Simulation summary

At the ωB97M-V/SMD//B3LYP-D4 level, the third transition state in the aqueous oxidation of the Si-Si bond of Si(SiH3)F2-SiH3 (a cluster model of silicon) by HO2⁻ (3 further explicit waters, etchant at 1 mol/L, multistep oxidation; at this point: Si-O forms and Si-O breaks) shows a bond order (Wiberg) of the Si–Si linkage to the departing fragment of 0.93, an intrinsic atomic orbital (IAO) charge on the Si center of 1.13 e, an IAO atomic charge on the departing Si atom of 0.44 e and a Wiberg bond index (WBI) for the incipient Si–O bond of 0.08.
At the ωB97M-V/SMD//B3LYP-D4 level, the second transition state in the aqueous cleavage of the Si-Si bond of SiH2(OH)-SiH2PH2 (a cluster model of phosphorus-doped silicon) by HF2⁻ (3 further explicit waters, etchant at 1 mol/L, associative path; at this point: Si-Si breaks and H transfer) shows a bond order (Wiberg) of the Si–Si linkage to the departing fragment of 0.30, an intrinsic atomic orbital (IAO) charge on the Si center of 1.33 e and an IAO atomic charge on the departing Si atom of -0.12 e.
According to ωB97M-V/SMD//B3LYP-D4, the intermediate in the aqueous oxidation of the Si-Si bond of Si(AsH2)(SiH3)(OH)-SiH3 (a cluster model of silicon with arsenic) by peracetic acid (3 further explicit waters, etchant at 1 mol/L, multistep oxidation; at this point: adduct) has a bond order (Wiberg) of the Si–Si linkage to the departing fragment of 0.90, an intrinsic atomic orbital (IAO) charge on the Si center of 0.81 e and an IAO atomic charge on the departing Si atom of 0.33 e.
At the ωB97M-V/SMD//B3LYP-D4 level, the second transition state in the aqueous cleavage of the Si-Si bond of Si(OSiH3)2(SiH3)-SiH3 (a cluster model of silicon under its native oxide) by HF (3 further explicit waters, etchant at 1 mol/L, associative path; at this point: Si-Si breaks and 2 H transfers) shows a bond order (Wiberg) of the Si–Si linkage to the departing fragment of 0.13, an intrinsic atomic orbital (IAO) charge on the Si center of 1.52 e and an IAO atomic charge on the departing Si atom of -0.28 e.
At the ωB97M-V/SMD//B3LYP-D4 level, the intermediate in the aqueous oxidation of the Si-Si bond of Si(SiH3)3-SiH3 (a cluster model of silicon) by H2O2 (3 further explicit waters, etchant at 1 mol/L, multistep oxidation; at this point: with the bond whole) shows a bond order (Wiberg) of the Si–Si linkage to the departing fragment of 0.94, an intrinsic atomic orbital (IAO) charge on the Si center of -0.20 e and an IAO atomic charge on the departing Si atom of 0.53 e.
According to ωB97M-V/SMD//B3LYP-D4, the intermediate in the aqueous oxidation of the Si-Si bond of Si(OH)3-SiH3 (a cluster model of silicon) by H2O2 (6 further explicit waters, etchant at 1 mol/L, multistep oxidation; at this point: adduct) has a bond order (Wiberg) of the Si–Si linkage to the departing fragment of 0.82, an intrinsic atomic orbital (IAO) charge on the Si center of 1.52 e and an IAO atomic charge on the departing Si atom of 0.25 e.
According to ωB97M-V/SMD//B3LYP-D4, the second transition state in the aqueous oxidation of the Si-Si bond of SiH2F-SiH3 (a cluster model of silicon) by H2O2 (3 further explicit waters, etchant at 1 mol/L, multistep oxidation; at this point: 2 Si-O bonds form, Si-Si breaks, O-O breaks and 2 H transfers) has a bond order (Wiberg) of the Si–Si linkage to the departing fragment of 0.69, an intrinsic atomic orbital (IAO) charge on the Si center of 1.05 e, an IAO atomic charge on the departing Si atom of 0.36 e and a Wiberg bond index (WBI) for the incipient Si–O bond of 0.05.
According to ωB97M-V/SMD//B3LYP-D4, the second transition state in the aqueous oxidation of the Si-Si bond of SiH3-SiH3 (a cluster model of silicon) by H2O2 with F⁻ (3 further explicit waters, etchant at 1 mol/L, its parts already together, multistep oxidation; at this point: Si-O forms, Si-Si breaks, O-O breaks and H transfer) has a bond order (Wiberg) of the Si–Si linkage to the departing fragment of 0.74, an intrinsic atomic orbital (IAO) charge on the Si center of 0.65 e and an IAO atomic charge on the departing Si atom of 0.32 e.
At the ωB97M-V/SMD//B3LYP-D4 level, the transition state in the aqueous oxidation of the Si-Si bond of SiH(SiH3)2-SiH3 (a cluster model of silicon) by peracetic acid (3 further explicit waters, etchant at 1 mol/L, one-step oxidation; at this point: 2 Si-O bonds form, Si-Si breaks, O-O breaks and 2 H transfers) shows a bond order (Wiberg) of the Si–Si linkage to the departing fragment of 0.75, an intrinsic atomic orbital (IAO) charge on the Si center of -0.03 e, an IAO atomic charge on the departing Si atom of 0.64 e and a Wiberg bond index (WBI) for the incipient Si–O bond of 0.14.
At the ωB97M-V/SMD//B3LYP-D4 level, the first transition state in the aqueous oxidation of the Si-Si bond of Si(OSiH3)(SiH3)2-SiH3 (a cluster model of silicon under its native oxide) by H2O2 (3 further explicit waters, etchant at 1 mol/L, multistep oxidation; at this point: Si-O forms and 2 H transfers) shows a bond order (Wiberg) of the Si–Si linkage to the departing fragment of 0.94, an intrinsic atomic orbital (IAO) charge on the Si center of 0.54 e, an IAO atomic charge on the departing Si atom of 0.36 e and a Wiberg bond index (WBI) for the incipient Si–O bond of 0.34.
At the ωB97M-V/SMD//B3LYP-D4 level, the intermediate in the aqueous cleavage of the Si-Si bond of SiH3-SiH3 (a cluster model of silicon) by H2F3⁻ (3 further explicit waters, etchant at 1 mol/L, associative path; at this point: adduct) shows a bond order (Wiberg) of the Si–Si linkage to the departing fragment of 0.86, an intrinsic atomic orbital (IAO) charge on the Si center of 0.63 e, an IAO atomic charge on the departing Si atom of 0.22 e and a Wiberg bond index (WBI) for the new Si-F bond of 0.27.
At the ωB97M-V/SMD//B3LYP-D4 level, the second transition state in the aqueous oxidation of the Si-Si bond of SiH(OSiH3)(SiH3)-SiH3 (a cluster model of silicon's native oxide) by HO2⁻ (3 further explicit waters, etchant at 1 mol/L, multistep oxidation; at this point: Si-O forms, Si-Si breaks, O-O breaks and H transfer) shows a bond order (Wiberg) of the Si–Si linkage to the departing fragment of 0.69, an intrinsic atomic orbital (IAO) charge on the Si center of 0.88 e and an IAO atomic charge on the departing Si atom of 0.27 e.
At the ωB97M-V/SMD//B3LYP-D4 level, the second transition state in the aqueous cleavage of the Si-Si bond of Si(SiH3)F2-SiH3 (a cluster model of silicon) by HF2⁻ (3 further explicit waters, etchant at 1 mol/L, associative path; at this point: Si-F forms and H transfer) shows a bond order (Wiberg) of the Si–Si linkage to the departing fragment of 0.86, an intrinsic atomic orbital (IAO) charge on the Si center of 1.28 e, an IAO atomic charge on the departing Si atom of 0.24 e and a Wiberg bond index (WBI) for the incipient Si–F bond of 0.18.
At the ωB97M-V/SMD//B3LYP-D4 level, the second transition state in the aqueous cleavage of the Si-Si bond of Si(OH)3-SiH3 (a cluster model of silicon) by water (1 further explicit water, in pure water, associative path; at this point: Si-Si breaks and H transfer) shows a bond order (Wiberg) of the Si–Si linkage to the departing fragment of 0.20, an intrinsic atomic orbital (IAO) charge on the Si center of 1.89 e and an IAO atomic charge on the departing Si atom of -0.28 e.
According to ωB97M-V/SMD//B3LYP-D4, the first intermediate in the aqueous oxidation of the Si-Si bond of SiH2(OH)-Si(SiH3)3 (a cluster model of silicon) by H2O2 (3 further explicit waters, etchant at 1 mol/L, multistep oxidation; at this point: adduct) (remark: a structure keeps a stray imaginary mode) has a bond order (Wiberg) of the Si–Si linkage to the departing fragment of 0.86, an intrinsic atomic orbital (IAO) charge on the Si center of 0.95 e and an IAO atomic charge on the departing Si atom of -0.24 e.
At the ωB97M-V/SMD//B3LYP-D4 level, aqueous-phase SiH2(OH)-SiH2SiH3 (before any attack on the bond shown by the dash) shows a bond order (Wiberg) of the Si–Si linkage to the departing fragment of 0.96, an intrinsic atomic orbital (IAO) charge on the Si center of 0.89 e, an IAO atomic charge on the departing Si atom of 0.15 e, a highest occupied molecular orbital (HOMO) energy of -9.560 eV and a LUMO level (possibly a diffuse orbital) of 0.748 eV.
According to ωB97M-V/SMD//B3LYP-D4, the second transition state in the aqueous cleavage of the Si-Si bond of SiH(SiH3)2-SiH3 (a cluster model of silicon) by HF2⁻ (3 further explicit waters, etchant at 1 mol/L, associative path; at this point: Si-Si breaks and H transfer) has a bond order (Wiberg) of the Si–Si linkage to the departing fragment of 0.12, an intrinsic atomic orbital (IAO) charge on the Si center of 0.65 e and an IAO atomic charge on the departing Si atom of -0.08 e.
According to ωB97M-V/SMD//B3LYP-D4, the first transition state in the aqueous oxidation of the Si-Si bond of Si(OH)2-Si on an edge of a ten-atom cage cut from silicon and capped with H, as on a (100) face (a cluster model of silicon) by HO2⁻ (3 further explicit waters, etchant at 1 mol/L, multistep oxidation; at this point: Si-O forms) has a bond order (Wiberg) of the Si–Si linkage to the departing fragment of 0.83, an intrinsic atomic orbital (IAO) charge on the Si center of 1.17 e, an IAO atomic charge on the departing Si atom of -0.06 e and a Wiberg bond index (WBI) for the incipient Si–O bond of 0.18.
At the ωB97M-V/SMD//B3LYP-D4 level, the second transition state in the aqueous oxidation of the Si-Si bond of SiH2(OH)-Si(SiH3)3 (a cluster model of silicon) by H2O2 (3 further explicit waters, etchant at 1 mol/L, multistep oxidation; at this point: 2 H transfers) shows a bond order (Wiberg) of the Si–Si linkage to the departing fragment of 0.85, an intrinsic atomic orbital (IAO) charge on the Si center of 0.92 e and an IAO atomic charge on the departing Si atom of -0.25 e.
According to ωB97M-V/SMD//B3LYP-D4, the intermediate in the aqueous oxidation of the Si-Si bond of Si(SiH3)(SnH3)(OH)-SiH3 (a cluster model of SiGeSn) by peracetic acid (3 further explicit waters, etchant at 1 mol/L, multistep oxidation; at this point: adduct) has a bond order (Wiberg) of the Si–Si linkage to the departing fragment of 0.94, an intrinsic atomic orbital (IAO) charge on the Si center of 0.84 e and an IAO atomic charge on the departing Si atom of 0.34 e.